Calculated properties

[PET-MAD-S 1.6 (machine-learned potential)] As1 Ir1 La1 in I41md, -1% equibiaxial strain in (100) (remark: without LO-TO splitting): highest zone-center phonon = 241 cm-1
[GAM] Ba1 Ga1 Ir1 Ni1 in R3m: calculated band gap = 0.00 eV